With rev-vdW-DF2, we obtain for the point defect Si<sub>Ga</sub> in rhombohedral BGaP<sub>2</sub> in #160 (sublattice concentration 1/7) a computed widest gap near the Fermi level of 0.455 eV and a computed gap between filled and empty levels of 0.000 eV.
Calculations on the point defect Cs<sub>K</sub> in tetragonal potassium aluminum fluoride (KAlF<sub>4</sub>) in #119 (sublattice concentration 1/8) with r2SCAN+rVV10 yield a substitution energy of 0.12 eV.
With DFT (PBE), we obtain for the (0001) face of rhombohedral tin germanide (SnGe) in #166 (H-terminated 21.5 Å slab) an ionization energy of 4.62 eV.
With PBE+D3(BJ), we obtain for a sheet of rhombohedral CHgSeSi in #160 (3L) (remark: doubtful) a work function of 3.99 eV.
Calculations on the (110) face of cubic NiCu<sub>2</sub>Al intermetallic in #216 (slab thickness = 6.0 Å) with SevenNet-0 (machine-learned potential) yield a surface energy of 1.40 J/m2.
With DFT-LDA, we obtain for the (11-20) rhombohedral AsGa<sub>2</sub>In<sub>3</sub>P<sub>4</sub> surface in #160 (slab thickness = 6.2 Å) an ionization energy of 5.32 eV.
With PBE+D3(BJ), we obtain for the point defect S<sub>Te</sub> (site 3 of 3) in trigonal Bi<sub>2</sub>SeTe in #156 (sublattice concentration 1/9) a computed gap between filled and empty levels of 0.109 eV.
With r2SCAN meta-GGA, we obtain for the (110) face of cubic lithium platinum antimonide (Li<sub>2</sub>PtSb) in #216 (slab thickness = 9.0 Å) a work function of 4.06 eV.
Calculations on the point defect Au<sub>Cu</sub> in tetragonal Be<sub>8</sub>Cu<sub>2</sub>MgCd intermetallic in #115 (sublattice concentration 1/8) with r2SCAN meta-GGA yield a density of states within about 0.4 eV of the Fermi level of 0.168 states/eV per atom.
Calculations on the (11-20) trigonal BeCdSeTe surface in #156 (slab thickness = 10.4 Å) with PBE0@PBE yield an ionization energy of 6.39 eV.
Calculations on orthorhombic yttrium gallium aluminum nitride (YGa<sub>2</sub>AlN<sub>4</sub>) in #35 with BLYP yield a mean electron effective mass of 0.21 m_e.
With HSE06 hybrid DFT, we obtain for trigonal Ge<sub>2</sub>Si<sub>3</sub>Sn in #156 a computed band gap of 0.72 eV.
Calculations on a sheet of HfS<sub>4</sub>Sn<sub>3</sub>Te<sub>4</sub> with DFT (PBEsol) (remark: doubtful) yield a work function of 5.28 eV.
With HSE06@PBE, we obtain for tetragonal CdTeMoO$_{6}$ in P-42$_{1}$m a computed widest gap near the Fermi level of 4.539 eV and a computed gap between filled and empty levels of 4.539 eV. Experiment gives CdTeMoO6 (P-421m) a band gap of 3.59 eV (tetragonal).
With r2SCAN+rVV10, we obtain for a sheet of Mg3ICl5 in P31m (2 layers) an electron affinity of 1.89 eV.
With GFN1-xTB (tight binding), we obtain for GeCSi6 in Pm a density of states within about 0.4 eV of the Fermi level of 0.126 states/eV per atom and an energy of mixing from GeSi3 and CSi3 in the P2/m structure of 13.90 meV/atom.
Calculations on rhombohedral S<sub>5</sub>SeSn<sub>3</sub> in #146 with PET-OMat-S+D3(BJ) (machine-learned potential) yield an elastic constant C44 of 4.76 GPa and a Poisson's ratio (Hill average) of 0.254.
Calculations on hexagonal BaSrAu<sub>10</sub> intermetallic in #191 with r2SCAN meta-GGA yield a computed band gap of 0.00 eV.
With rVV10, we obtain for monoclinic Br<sub>2</sub>GeI<sub>2</sub>Pb in #10 (remark: doubtful) a hole mass (harmonic mean over directions) of 0.529 m_e.
With revPBE+D3(BJ)+SOC, we obtain for a sheet of Ga2SeS in R3m (2 layers) (remark: doubtful) an ionization energy of 5.33 eV.
Calculations on the (11-20) surface of TiSiC2 in P3m1 (8.1 Å film) with PW91 yield a computed band gap of 0.99 eV.
With DFT (PBEsol), we obtain for orthorhombic titanium vanadium germanide (TiVGe<sub>2</sub>) in #44 (remark: without LO-TO splitting) a highest zone-center phonon frequency of 339 cm-1.
With DFT (PBEsol), we obtain for monoclinic HfO<sub>14</sub>SnTi<sub>2</sub>Y<sub>4</sub> in #12 (remark: doubtful) a hole mass (harmonic mean over directions) of 1.111 m_e.
Calculations on the (110) tetragonal O<sub>4</sub>SiW surface in #109 (slab thickness = 8.7 Å) with r2SCAN meta-GGA yield an electron affinity of 4.26 eV.